DFT results

Crystal & Symmetry & Case & Functional & Remark & Result \\
\hline
ScMn$_{6}$Ge$_{6}$(10-10) & P6/mmm & outermost layer ScMn$_{2}$Ge$_{2}$, subsurface 2 Ge & r2SCAN meta-GGA & - & E$_{vac}$ − E$_{F}$ 4.23 eV \\
GaRhO3 & Cmc21 & - & HSE06 hybrid DFT & - & calculated band gap energy E$_{g}$ of the free-standing monolayer 3.28 eV \\
Y$_{3}$Zn$_{4}$Ga$_{4}$(001) & Immm & outermost layer Ga, subsurface 2 Zn & r2SCAN meta-GGA & - & specific surface energy 1.45 J m⁻² \\
GeSeS & P2$_{1}$/c & Se$_{\mathrm{Ge}}$ & HSE06 hybrid DFT & further charges may be stable & (2+/0) level relative to the valence band maximum 0.84 eV; (2+/0) level's depth below the conduction band minimum 1.78 eV \\
TlHCO2 & Pnna & Pb on Tl's site, in equilibrium with the phases into which the crystal would decompose & r2SCAN with HSE06 band edges & - & charge-state +1 formation energy (E$_{F}$ at the VB maximum) -1.52 eV; charge-state 0 formation energy (E$_{F}$ at the VB maximum) 1.86 eV; charge-state -1 formation energy (E$_{F}$ at the VB maximum) 5.47 eV \\
Ag2GeO3 & P212121 & (010) surface, ending in Ag over O and AgGe, from the bulk band edges & HSE06 hybrid DFT & - & valence band maximum below the vacuum level 6.80 eV \\
silver indium tungstate & P2/c & neutral V$_{\mathrm{Ag}}$, Ag-rich & r2SCAN meta-GGA & - & unrelaxed E$_{form}$ 1.49 eV \\
Cu3Ti-type Cu$_{3}$Sn & - & dilute Al solute & r2SCAN meta-GGA & it replaces Sn & solution energy referenced to the solute chemical potential at saturation 0.10 eV; ΔV on adding the solute -7.3 Å³ per solute atom \\
Rb2PaF7 & C2/c & (20-1) surface, ending in half a plane of F over half a plane of F and F, from the bulk band edges & r2SCAN meta-GGA & - & EA 4.45 eV \\
CaAl$_{2}$Te$_{4}$ & P4/nbm & H$_{\mathrm{i}}$ & DD-RSH-CAM & - & (+/-) level relative to the valence band maximum 1.39 eV; (+/-) level's depth below the conduction band minimum 0.81 eV \\
YBiO$_{4}$(111) & P2/c & outermost layer a half layer of O, subsurface O, a half layer of O and O, from the bulk band edges & HSE06 hybrid DFT & - & EA 5.84 eV \\
Li2Pd & P6/mmm & (10-10) surface, ending in Li over Pd & r2SCAN meta-GGA & - & E$_{vac}$ − E$_{F}$ 2.85 eV \\
yttrium scandate & Ibca & Pm$_{\mathrm{Y}}$, site 8e at 0 0.25 0.04 & HSE06 hybrid DFT & 4f levels left out & (0/-) level relative to the valence band maximum 5.31 eV; (0/-) level's depth below the conduction band minimum 0.32 eV; (-/2-) level relative to the valence band maximum 5.40 eV; (-/2-) level's depth below the conduction band minimum 0.24 eV \\
LaV$_{x}$Ti$_{1-x}$O$_{3}$ (x = 0.125) & P2$_{1}$/c & random alloy & r2SCAN+U & - & formation energy per atom -3.54 eV atom⁻¹ \\
Ni$_{2}$P$_{2}$Se$_{3}$S$_{3}$ & P1 & - & r2SCAN+rVV10 & - & monolayer strain on release from the crystal 0.0 %; center-to-center distance between adjacent layers in the bulk 6.49 Å; shortest interlayer contact 3.78 Å \\
molybdenum sulfide selenide & P-3m1 & F$_{\mathrm{S}}$ & r2SCAN+rVV10 with HSE06 band edges & - & full width at half maximum of the emission band at 300 K for electron capture at charge +1 0.26 eV \\
Rh$_{5}$Ga$_{2}$As(100) & Pbam & outermost layer Rh, subsurface Rh and Ga & r2SCAN meta-GGA & - & half the trace of the surface stress tensor (tensile positive) 0.7 N/m \\
SrCaTeSe & R3m & V$_{\mathrm{Sr}}$ & r2SCAN+rVV10 with HSE06 band edges & - & zero-phonon energy for electron capture at a centre of charge -1 1.63 eV; Franck–Condon relaxation energy on electron trapping by the -1 charge state 0.36 eV; mean phonon energy ħω for electron capture at q = -1 19 meV; lower bound on the electron–phonon coupling strength (Huang–Rhys S) for electron capture at defect charge -1 18.4; classical barrier for nonradiative electron capture in the -1 charge state 1.12 eV; PL band maximum ħω_max for radiative capture of a CBM electron in charge state -1 1.27 eV \\
LaPd$_{5}$Si$_{2}$(100) & Immm & outermost layer LaPd$_{5}$Si$_{2}$, subsurface LaPd$_{5}$Si$_{2}$ & r2SCAN meta-GGA & - & specific surface energy 1.39 J m⁻² \\
cubic perovskite CsHgF3 & Pm-3m & (210) surface, ending in half a plane of CsF over HgF2, from the bulk band edges & r2SCAN meta-GGA & - & EA 4.39 eV \\
Ti$_{4}$NiIr$_{3}$(114) & I4/mmm & outermost layer Ti$_{4}$NiIr$_{3}$, subsurface Ti$_{4}$NiIr$_{3}$ & r2SCAN meta-GGA & - & sphere-integrated magnetisation of the outermost nickel atoms 0.08 μ_B \\
Sr$_{2}$Ti$_{2}$O$_{5}$(010) & Imma & outermost layer TiO, subsurface O and, on the other side, outermost layer O, subsurface Sr & r2SCAN meta-GGA & - & γ$_{avg}$ 1.10 J m⁻²; half the trace of the mean surface stress tensor (tensile positive) 0.5 N/m \\
Sr$_{3}$MgPtO$_{6}$ & R-3c & Mg$_{\mathrm{Pt}}$ & r2SCAN with HSE06 band edges & further charges may be stable & number of unpaired electrons (q = 0) 0.00; number of unpaired electrons (q = -1) 1; number of unpaired electrons (q = -2) 0.00 \\
barium arsenate & R-3m & K$_{\mathrm{Ba}}$, site 6c at 0 0 0.21 & r2SCAN with HSE06 band edges & further charges may be stable & full width at half maximum of the emission band at 300 K for electron capture at charge 0 0.81 eV \\
Sc$_{2}$Mg$_{3}$Cu$_{2}$ & Cmmm & Mg and Sc on each other's sites, charge: 0 & r2SCAN meta-GGA & - & energy required to interchange two atoms on nearby lattice sites 0.71 eV \\
AgPH$_{2}$Se$_{2}$ & C2/m & - & r2SCAN+rVV10 & - & monolayer thickness excluding van der Waals radii 4.65 Å; center-to-center distance between adjacent layers in the bulk 5.92 Å; shortest interlayer contact 2.43 Å \\
Sr3Ga3Al & C2/m & (001) surface, ending in SrGa over Sr and, on the other side, ending in SrGa over SrGa, SrGa and Sr & r2SCAN meta-GGA & - & γ$_{avg}$ 0.74 J m⁻²; half the trace of the mean surface stress tensor (tensile positive) 0.7 N/m \\
Cu5Sn2S7 & C2 & (20-1) surface, ending in half a plane of Cu over S & r2SCAN meta-GGA & - & half the trace of the surface stress tensor (tensile positive) -0.1 N/m \\
tetragonal strontium magnesium tungstate & - & Nb$_{\mathrm{W}}$ & HSE06 hybrid DFT & - & (+/-) level relative to the valence band maximum 0.85 eV; (+/-) level's depth below the conduction band minimum 3.61 eV \\
Wadsley–Roth Nb$_{9}$O$_{21}$(PO$_{4}$) & I-4 & (100) facet, outermost layer a half layer of O, subsurface NbO$_{2}$ & r2SCAN meta-GGA & - & specific surface energy 0.98 J m⁻² \\
triclinic silver dimolybdate & - & S$_{\mathrm{O}}$, site 2i at 0.14 0.75 0.84 & r2SCAN with HSE06 band edges & further charges may be stable & zero-phonon energy for electron capture at a centre of charge +1 2.23 eV; Franck–Condon relaxation energy on electron trapping by the +1 charge state 0.64 eV; mean phonon energy ħω for electron capture at q = +1 41 meV; classical barrier for nonradiative electron capture in the +1 charge state 0.99 eV; PL band maximum ħω_max for radiative capture of a CBM electron in charge state +1 1.59 eV; full width at half maximum of the emission band at 300 K for electron capture at charge +1 0.47 eV \\
GdI$_{2}$Br & C2/m & - & r2SCAN+rVV10 & - & minimum Gd–Br interatomic distance 2.83 Å; minimum Gd–I interatomic distance 3.05 Å \\